Simulation summary

a-SiO₂ slab with 4.1 surface OH per nm², reaction [C6H5O]* + Ru(EtCp)2 → EtCp* + [C6H5O]Ru(EtCp) (Ru(EtCp)2 = bis(ethylcyclopentadienyl)ruthenium) at a full inhibitor layer of phenol (bound by phenol + OH* → C6H5O* + H2O; 4.1 per nm²), cell footprint 1.45 nm², gas pressure set to 10 Pa
functional: transition-state theory on rev-vdW-DF2//r²SCAN+rVV10
remark: not checked against measurements; from a constrained structure, not a true saddle; one patch of a glass that a learned potential made; the final products' energy is unknown; the slab has a lower form; with estimated vibrations
log10 of the net rate per site in s⁻¹, ignoring competing reactions (150 °C): -63.6
log10 of the net rate per site in s⁻¹, ignoring competing reactions (250 °C): -52.1
log10 of the net rate per site in s⁻¹, ignoring competing reactions (350 °C): -44.2

monoclinic HfO₂(001) (aminated, bridging NH₂: 3.8 nm⁻², bridging OH: 3.8 nm⁻²), reaction O-H* + HfCl4 → O-HfCl3* + HCl at a full inhibitor layer of aniline (bound by aniline + NH2* → C6H6N* + NH3; 3.8 per nm²), less one molecule per cell,, cell footprint 1.06 nm², gas pressure set to 10 Pa
functional: transition-state theory on HSE06-D3(BJ)//r²SCAN+rVV10
remark: not checked against measurements; from a constrained structure, not a true saddle; the products lie above the transition state; the slab has a lower form; with estimated vibrations
log10 of the net rate per site in s⁻¹, ignoring competing reactions (150 °C): -0.2
log10 of the net rate per site in s⁻¹, ignoring competing reactions (250 °C): 2.5
log10 of the net rate per site in s⁻¹, ignoring competing reactions (350 °C): 3.9

bare W(110), reaction Hf(NMe2)4 → Hf(NMe2)3* + NMe2* (Hf(NMe2)4 = tetrakis(dimethylamido)hafnium) at a full inhibitor layer of acetone (bound by acetone → C3H5O* + ½ H2; 4.7 per nm²), 1.48 nm² cell, gas at 10 Pa
functional: transition-state theory on optB88-vdW//r²SCAN+rVV10
remark: not checked against measurements; a structure isn't fully relaxed; from a constrained structure, not a true saddle; the final products' energy is unknown; with estimated vibrations
log10 of the net rate per site in s⁻¹, ignoring competing reactions (150 °C): -38.8
log10 of the net rate per site in s⁻¹, ignoring competing reactions (250 °C): -32.7
log10 of the net rate per site in s⁻¹, ignoring competing reactions (350 °C): -28.6

bare TiN(100), reaction [C6H13BO2]* + Ru(tmm)(CO)3 → [C6H13BO2]Ru(tmm)(CO)2* + CO (Ru(tmm)(CO)3 = tricarbonyl(trimethylenemethane)ruthenium) at a full inhibitor layer of pinacolborane (bound by HBpin → HBpin*; 2.2 per nm²), 1.78 nm² cell, gas at 10 Pa
functional: transition-state theory on r²SCAN+rVV10
remark: not checked against measurements; a structure isn't fully relaxed; from a constrained structure, not a true saddle; other bonds change too; the final products' energy is unknown; with estimated vibrations
log10 of the net rate per site in s⁻¹, ignoring competing reactions (150 °C): -43.4
log10 of the net rate per site in s⁻¹, ignoring competing reactions (250 °C): -35.6
log10 of the net rate per site in s⁻¹, ignoring competing reactions (350 °C): -30.2